At the PBE+D3 level, a 2D sheet of InTe (bilayer, 0° twist, Te atop In) shows a VBM depth below vacuum of 5.03 eV.
At the LAK level, CsNiCl3-type Br3CdCs shows a CBM effective mass of 0.35 m0.
According to GGA-PBE, BaCaClN (R3m, rhombohedral) has an elastic modulus C44 of 20.09 GPa, a Γ-point frequency of the computational cell's topmost phonon branch of 392.2 1/cm, a Poisson's ratio (Hill) of 0.288, a polycrystalline longitudinal elastic wave velocity vl of 4.375 km/s, an aggregate shear-wave velocity VS of 2.386 km/s and a Debye characteristic temperature from elastic data of 277.0 K.
At the DFT-LDA level, NbO8Sc2Ta (P2, monoclinic) (periodic 1/1 multilayer) (remark: doubtful) shows a reciprocal of the direction-averaged inverse hole effective mass of 2.539 m0.
At the PBE+D3(BJ) level, ZrSnSe4 (C2/m) shows an E_f of -0.79 eV per atom.
At the DFT-LDA level, Se2Te2VW (P3m1, trigonal) shows a volume per atom of 21.3 Å³/atom.
According to WC, Ti4Ta2AlCrC4 (P-6m2) (1 + 1 superlattice) has a computed Eg of 0.00 eV.
At the GGA-PBE level, Mg2Zn2S2SeTe (P1) (2 + 2 superlattice) shows a volume per atom of 24.8 Å³/atom.
At the PBE+D3(BJ) level, a 2D sheet of Sb2Se2Te (two monolayers stacked with a 180° twist, selenium above tellurium) shows a bilayer E_bind per unit area of 0.396 J/m^2.
At the GGA-PBE level, GePd2Si (Pmc2_1, orthorhombic) (periodic 1/1 multilayer) (remark: doubtful: it includes the strain energy of another functional's geometry) shows an E_f of -0.46 eV per atom.
At the SevenNet-l3i5 (machine-learned potential) level, CsLuS2 (R-3m, rhombohedral) shows an E_f of -1.82 eV per atom.
According to GFN1-xTB (tight binding), Ge4PbSi2Sn (P3m1, trigonal) (periodic 1/1 multilayer) has an elastic modulus C44 of 17.75 GPa.